Computed values

## lanthanum lead hydride (LaPbH) [No. 63]
r2SCAN results
bandgap calculated with spin–orbit coupling (SOC): 0.00 eV

## Mg-Ga-Bi compound Mg5Ga2Bi [No. 140]
r2SCAN results
bandgap calculated with spin–orbit coupling (SOC): 0.00 eV

## La6Pt2Sn [Immm]
r2SCAN results
bandgap calculated with spin–orbit coupling (SOC): 0.00 eV

## Pd-Au-Al compound Pd9AuAl2 [No. 123]
r2SCAN results
bandgap calculated with spin–orbit coupling (SOC): 0.00 eV

## TaAlSi [Fdd2]
r2SCAN results
bandgap calculated with spin–orbit coupling (SOC): 0.00 eV

## Ge2AsTe6 [No. 15]
HSE06 results
bandgap calculated with spin–orbit coupling (SOC): 0.00 eV

## lanthanum nickel platinum phosphide (La2NiPt3P4) [No. 115]
HSE06 results
bandgap calculated with spin–orbit coupling (SOC): 0.00 eV

## Y5Sb2P [No. 62]
r2SCAN+rVV10 results
bandgap calculated with spin–orbit coupling (SOC): 0.00 eV